## amorphous indium gallium oxide with an atomic In:Ga ratio of 3:1, O atom (neighbours Ga at 1.84 Å (which has 4 O), In at 2.17 Å (5 O), In at 2.25 Å (5 O), In at 2.42 Å (5 O); 3.09 Å from the defect) at an O vacancy (charge +1; the missing O was bonded to 4 In; nearest metals In at 2.0 Å, In at 2.2 Å, In at 2.3 Å, In at 3.0 Å and Ga at 3.2 Å)
LAK on r²SCAN geometries results
remark: a learned potential made the glass; it may ionize in a larger cell; this form is never the stable one in HSE06
s-projected atomic spin population (PAW sphere): 0.009 electrons
np↑ − np↓ within the atomic PAW sphere: 0.049 electrons

## freestanding AlN thin film with (101̄0) orientation and 6 cation layers derived from the wurtzite structure (P63mc), 2 adsorbed H₂O per face in a 2×1 cell (31 Å²)
r²SCAN+rVV10 results
remark: this method missed its lab check
specific surface energy (mean of both faces, relative to the crystal and free H2O at 0 K): -0.9 J/m^2
[E(slab + n H₂O) − E(bare slab) − n E(H₂O)]/n: -3.408 eV

## anatase TiO2 with 1 Ba for Ti and 2 Ta for Ti in 8 formula units, lowest arrangement found, stress-free, space group P2
r²SCAN+rVV10 results
remark: not checked against measurements
O character of the VBM: 0.98
CBM Ti fraction: 0.92

## Hf [P6₃/mmc], Coᵢ migration
optB86b-vdW on r²SCAN geometries results
remark: not checked against measurements; a lower path may be missing
highest saddle-point energy along the Co diffusion path relative to bulk Co: 1.40 eV

## Ti-alloyed polar Pca2₁ Hf₀.₅Zr₀.₅O₂ with Ti on 6.25% of cation sites, film constrained in plane to the (001) net of the polar phase, biaxially strained by -1%, own lowest-energy orientation, alloy modeled by one Hf₁₅Zr₁₅Ti₂O₆₄ SQS
r²SCAN+rVV10 results
volume per cation: 32.75 Å3
mean of the two in-plane normal stresses (positive in tension): -4.7 GPa

## clean α-Al₂O₃(0001) slab, C atom (in C9H24HfN3; bonded to 3 H and C; 3.2 Å above the adsorbate-free surface's top heavy atom; one of 2 alike) of the adsorbed product of the step Hf(NEtMe)4 → Hf(NEtMe)3* + NEtMe*, at a coverage of 0.73/nm²
r²SCAN on r²SCAN+rVV10 geometries results
remark: the product may have lower forms
C Bader charge (ground state): 0.03 e
Bader charge on core-ionised C, counting the hole's positive charge: -1.10 e
number of electrons gained by the adsorbate on core-hole formation from Bader analysis, which overestimates the charge transfer: 0.12
peak-to-peak variation of the initial-state carbon 1s shift among like atoms: 0.23 eV

## gas-phase dissociation NClBr2⁻ → NBr2⁻ (as loosely held pieces) + Cl
ωB97M-V//ωB97X-D3(BJ) results
remark: not checked against measurements
0 K dissociation energy: 1.79 eV

## amorphous organosilicate dielectric (SiCOH) averaging 0.33 methyl groups per silicon atom (simulated as Si₃₀C₁₀O₅₅H₃₀), reaction Si-CH3 + H2 → Si-H + CH4 of one molecule with one Si-CH3 bond, one representative site, d(Si–C) = 1.83 Å, attacked Si bound to 3 O + 1 C, leaving C to 3 H + 1 Si, ∠Si–C–X = 109°, 111°, 113°
r²SCAN+rVV10 results
remark: this method missed its lab check on reaction energies; the glass is a bond-switching model
G(products) − G(reactants) at 25 °C with the by-product in the gas phase and each gas at 1 bar: 0.09 eV
G(products) − G(reactants) at 400 °C with the by-product in the gas phase and each gas at 1 bar: 0.05 eV
G(products) − G(reactants) at 900 °C with the by-product in the gas phase and each gas at 1 bar: 0.06 eV

## aqueous hydrolysis of the silicon model compound Si(SiH₃)₂(OH)-SiH₃ at the Si-Si bond, 1 further explicit water, in pure water, direct path with no adduct
r²SCAN-D4/SMD//B3LYP-D4 results
remark: this method missed its lab check
overall free-energy barrier ΔG‡ (25 °C, largest climb from the reactants or any earlier minimum): 126.5 kJ/mol
log10 of the Eyring rate constant per bond (s⁻¹) in pure water at 25 °C: -9.4

## amorphous indium gallium oxide with an atomic In:Ga ratio of 1:1, O atom (bonded to 3 In and 1 Ga; 3.54 Å from the defect) at interstitial H (charge -1; as H on metal; nearest metals Ga at 1.6 Å, Ga at 2.0 Å, Ga at 2.8 Å, In at 3.2 Å and In at 3.2 Å)
r2SCAN meta-GGA results
remark: such values missed their lab check; a learned potential made the glass; usually not the lowest form at this charge
C_Q (e²qQ/h) of ¹⁷O: -2.39 MHz
ηQ: 0.23

## B2* on Ir(111)
optB88-vdW//rev-vdW-DF2 results
remark: the same calculation in rev-vdW-DF2 missed its lab check
formation energy with BH₃(g) and H₂(g) as reference states: -2.46 eV

## hydroxylated monoclinic ZrO2(-111), with 4.5 bridging OH per nm², surface Zr atom (bonded to 6 O; 1.8 Å below the adsorbate-free surface's top heavy atom) beside reacted XeF2 (split into Xe (with no bond to the surface) and 2 × F (on Zr)), coverage 0.75 per nm²
r²SCAN+rVV10 results
remark: other products may be lower
d_min(Zr–O): 2.03 angstrom
maximum Zr–O bond length: 2.19 angstrom